Simulation summary

We ran GGA-PBEsol on Zr3Si in P42/n and found that its shear modulus of elasticity is 57 GPa and its E is 148 GPa.

We ran r²SCAN on Sc2InN in #63 and found that its shear modulus of elasticity is 75 GPa and its E is 182 GPa.

When orthorhombic ZnSiN2 in Pna21 is calculated with r²SCAN, the shear modulus of elasticity is 127 GPa and the E is 318 GPa.

We ran r2SCAN+rVV10 on AuI3 in P21/c and found that its shear modulus of elasticity is 6 GPa and its E is 17 GPa.

We ran r2SCAN+rVV10 on BaRhSn4 in #63 and found that its shear modulus of elasticity is 28 GPa and its E is 73 GPa.

We ran r²SCAN on Pt2Si in I4/mmm and found that its shear modulus of elasticity is 75 GPa and its E is 203 GPa.

We ran r²SCAN on Hf2TiN in #20 and found that its shear modulus of elasticity is 76 GPa and its E is 198 GPa.

When ZrSnO3 in R-3 is calculated with r²SCAN, the shear modulus of elasticity is 20 GPa and the E is 48 GPa.